Computed values

Formula  Space group  System  Theory  Result  measured
ScAgAl3 intermetallic  Cmmm, no. 65  (110) surface  r2SCAN  surface energy σ 1.24 J/m2  -
YZr2N3  I4/mmm  neutral N vacancy  r2SCAN  change in net magnetic moment per vacancy 0.00 μB  -
palladium platinum boride Pd2PtB  C2/c, no. 15  -  r2SCAN  cell volume per atom 13.3 Å^3/atom  -
CdSiP2  Pna21  -  HSE06  theoretical minimum direct band gap 2.44 eV  CdSiP2 (chalcopyrite, I-42d): smallest direct gap = 2.65 eV (293 K, thermoreflectance)
platinum telluride Pt7Te13  P3, no. 143  -  r2SCAN+rVV10  cell volume per atom 26.0 Å^3/atom  -
(10-10)-oriented 2H-GaAs surface  -  -  r2SCAN  IP 5.09 eV  GaAs (F-43m): ionisation energy = 5.47 eV (vacuum-cleaved surface)
aluminum iridium fluoride Al4IrF15  R-3c, no. 167  -  r2SCAN  CO bond distance in the adsorbed state 1.134 Å  -
potassium tungsten oxide KWO3  Pm-3m, no. 221  (310) surface  r2SCAN  surface energy σ 1.18 J/m2  -
Cs2Li2BeAl2As4  Ibam, no. 72  -  HSE06  theoretical band-gap energy 0.71 eV  -
Cd3(OH)2Br2Cl2  R-3m, no. 166  -  HSE06+D3  theoretical band-gap energy 2.28 eV  -
Li2(NH3)2AsH  P1, no. 1  -  G0W0 with spin-orbit coupling  theoretical band-gap energy 3.87 eV  -
MgAl2SiN4  Pc  (010) surface  RPBE  carbon adsorption energy calculated with the RPBE functional 4.72 eV  -
Zr8ZnAl5 intermetallic  Cmmm, no. 65  (001) surface  r2SCAN  surface energy σ 2.02 J/m2  -
bismuth copper sulfide BiCuS2  P3m1, no. 156  -  r2SCAN  crystallographic density D_x 6.48 g cm⁻³; decomposition energy ΔE_d (compound minus competing phases) 26 meV/atom; cohesive energy of the solid 3.34 eV per atom  BiCuS2 (emplectite, Pnma): density = 6.38 g/cm³
W3Te2Se4  Cm, no. 8  -  r2SCAN  heat of formation -0.43 eV per atom  -
Sr23O22(O2)2  Pmmm  -  r2SCAN  theoretical band-gap energy 0.00 eV  -